First-principles data

luzonite-type Ga3AlAs4, vanadium substitutional on Ga, ordered compound, μ_i set to the pure elements / DFT-HSE06 (remark: a hybrid suits this metal reservoir poorly; not checked against measurements) / formation energy (E_F = E_g/2) 0.27 eV / thermodynamically stable charge state at E_F = E_VBM + E_g/2 0.00 e / E_f(q = 0, E_F = E_VBM) 0.27 eV / E_f(q = -1, E_F = E_VBM) 1.60 eV
cubic scandium(III) oxide (space group Ia-3), Be_Sc, 24d site, coordinated by 6 O at 2.12 Å on average, elemental reservoirs / rev-vdW-DF2 with HSE06 band edges (remark: not checked against measurements) / formation energy (E_F = E_g/2) 4.48 eV / thermodynamically stable charge state at E_F = E_VBM + E_g/2 -1 e
InAl3P4 (space group P-43m), interstitial Ta, an ordered alloy, with the pure elements as reservoirs / r²SCAN with HSE06 band edges (remark: a lower state may be missing; not checked against measurements) / formation energy (E_F = E_g/2) 3.58 eV / thermodynamically stable charge state at E_F = E_VBM + E_g/2 2 e
InAl3As4 (space group P-43m), Sn_Al, ordered compound, μ_i set to the pure elements / rev-vdW-DF2 with HSE06 band edges (remark: not checked against measurements) / formation energy (E_F = E_g/2) 1.32 eV / thermodynamically stable charge state at E_F = E_VBM + E_g/2 1 e
zinc(II) selenide, Nb_Zn, μ_i = μ_i(pure element) for every species / rev-vdW-DF2 with HSE06 band edges (remark: not checked against measurements) / formation energy (E_F = E_g/2) 1.96 eV / thermodynamically stable charge state at E_F = E_VBM + E_g/2 1 e
Ge4Se3S (space group P-1), Br_Se, chemically ordered alloy, 2i position bonded to 3 germanium atoms at 2.56 Å on average, referenced to the pure elemental phases / rev-vdW-DF2 with HSE06 band edges (remark: not checked against measurements) / formation energy (E_F = E_g/2) 0.24 eV / thermodynamically stable charge state at E_F = E_VBM + E_g/2 1 e
MgZn7Se8 (space group F-43m), In on Zn's site, an ordered alloy, on the 4b site with 4 Se neighbours at a mean 2.47 Å, with the pure elements as reservoirs / DFT-HSE06 (remark: not checked against measurements) / formation energy (E_F = E_g/2) 0.50 eV / thermodynamically stable charge state at E_F = E_VBM + E_g/2 1 e / E_f(q = +1, E_F = E_VBM) -0.75 eV
tellurobismuthite (bismuth(III) telluride), Gd_Bi, μ_i = μ_i(pure element) for every species / rev-vdW-DF2 with HSE06 band edges (remark: the guest's 4f shell is frozen; not checked against measurements) / formation energy (E_F = E_g/2) -2.69 eV / thermodynamically stable charge state at E_F = E_VBM + E_g/2 0.00 e
antimonselite (antimony(III) selenide), vanadium substitutional on Sb, 4c site, 5 selenium neighbours, average distance 2.84 Å, chemical potentials fixed at the pure-element values / r²SCAN+rVV10 with HSE06 band edges (remark: not checked against measurements) / formation energy (E_F = E_g/2) -0.94 eV / thermodynamically stable charge state at E_F = E_VBM + E_g/2 0.00 e
wurtzite cadmium(II) sulfide (space group P63mc), Re_Cd, μ_i = μ_i(pure element) for every species / rev-vdW-DF2 with HSE06 band edges (remark: not checked against measurements) / formation energy (E_F = E_g/2) 3.37 eV / thermodynamically stable charge state at E_F = E_VBM + E_g/2 1 e
ZrSiO4 (space group I41/amd), interstitial F, with the pure elements as reservoirs / rev-vdW-DF2 with HSE06 band edges (remark: a lower state may be missing; not checked against measurements) / formation energy (E_F = E_g/2) -0.25 eV / thermodynamically stable charge state at E_F = E_VBM + E_g/2 -1 e
Bi3SbTe6 (space group R-3m), Ta_i, ordered compound, μ_i set to the pure elements / r²SCAN+rVV10 with HSE06 band edges (remark: a lower state may be missing; not checked against measurements) / formation energy (E_F = E_g/2) 1.63 eV / thermodynamically stable charge state at E_F = E_VBM + E_g/2 3 e
MgZn3Se4 (space group P-43m), interstitial C, an ordered alloy, with the pure elements as reservoirs / rev-vdW-DF2 with HSE06 band edges (remark: a lower state may be missing; not checked against measurements) / formation energy (E_F = E_g/2) 5.36 eV / thermodynamically stable charge state at E_F = E_VBM + E_g/2 1 e
ScAl7N8 (space group Cm), Se_N, ordered alloy, Wyckoff position 2a, coordinated by 4 Al at an average distance of 1.94 Å, chemical potentials referenced to the elemental phases / rev-vdW-DF2 with HSE06 band edges (remark: not converged with the cell's size; not checked against measurements) / formation energy (E_F = E_g/2) 2.64 eV / thermodynamically stable charge state at E_F = E_VBM + E_g/2 1 e
MgZnSe2 (space group P-4m2), Gd_Zn, ordered compound, μ_i set to the pure elements / r²SCAN+rVV10 with HSE06 band edges (remark: the guest's 4f shell is frozen; not checked against measurements) / formation energy (E_F = E_g/2) -2.13 eV / thermodynamically stable charge state at E_F = E_VBM + E_g/2 1 e
Zn4SeS3 (space group P-43m), I_Se, ordered compound, μ_i set to the pure elements / rev-vdW-DF2 with HSE06 band edges (remark: not checked against measurements) / formation energy (E_F = E_g/2) 1.03 eV / thermodynamically stable charge state at E_F = E_VBM + E_g/2 1 e
YAG (Y3Al5O12) (space group Ia-3d), K on Al's site, on the 16a site with 6 O neighbours at a mean 1.92 Å, with the pure elements as reservoirs / DFT-HSE06 (remark: a lower state may be missing; not checked against measurements) / formation energy (E_F = E_g/2) 8.42 eV / thermodynamically stable charge state at E_F = E_VBM + E_g/2 -2 e / E_f(q = -1, E_F = E_VBM) 13.12 eV / E_f(q = -2, E_F = E_VBM) 14.71 eV
indium(III) antimonide, Ba_In, μ_i = μ_i(pure element) for every species / rev-vdW-DF2 with HSE06 band edges (remark: an unsure finite-size correction; not converged with the cell's size; not checked against measurements) / formation energy (E_F = E_g/2) -0.17 eV / thermodynamically stable charge state at E_F = E_VBM + E_g/2 1 e
GeAsSe (space group Pnna), Mn_i, under the most favourable growth conditions for the dopant, Δμ_Mn = -1.49 eV relative to the elemental phase / r²SCAN+rVV10 with HSE06 band edges (remark: a lower state may be missing; not checked against measurements) / formation energy (E_F = E_g/2) 1.72 eV
Al7BN8 (space group Cm), Co_Al, chemically ordered alloy, 4b position with a first shell of 4 N at a mean radius of 1.90 Å, each μ fixed at its elemental-phase value / rev-vdW-DF2 with HSE06 band edges (remark: not checked against measurements) / formation energy (E_F = E_g/2) 4.68 eV / thermodynamically stable charge state at E_F = E_VBM + E_g/2 -1 e
rhombohedral bismuth triselenide (space group R-3m), Cl_i, μ_i = μ_i(pure element) for every species / r²SCAN+rVV10 with HSE06 band edges (remark: a lower state may be missing; the guest may have taken a host atom's site; not converged with the cell's size; not checked against measurements) / formation energy (E_F = E_g/2) 0.38 eV / thermodynamically stable charge state at E_F = E_VBM + E_g/2 -1 e
Mg3CdTe4 (space group P-43m), Ru on Cd's site, an ordered alloy, with the pure elements as reservoirs / r²SCAN+rVV10 with HSE06 band edges (remark: not checked against measurements) / formation energy (E_F = E_g/2) 3.24 eV / thermodynamically stable charge state at E_F = E_VBM + E_g/2 0.00 e
ferroelectric lithium tantalate (space group R3c), Ni_Ta, μ_i = μ_i(pure element) for every species / rev-vdW-DF2 with HSE06 band edges (remark: not checked against measurements) / formation energy (E_F = E_g/2) 9.00 eV / thermodynamically stable charge state at E_F = E_VBM + E_g/2 -2 e
cubic aluminium phosphide, Br_P, μ_i = μ_i(pure element) for every species / DFT-HSE06 (remark: not checked against measurements) / formation energy (E_F = E_g/2) 1.13 eV / thermodynamically stable charge state at E_F = E_VBM + E_g/2 2 e / E_f(q = +2, E_F = E_VBM) -1.16 eV / E_f(q = +1, E_F = E_VBM) 0.67 eV / E_f(q = 0, E_F = E_VBM) 2.85 eV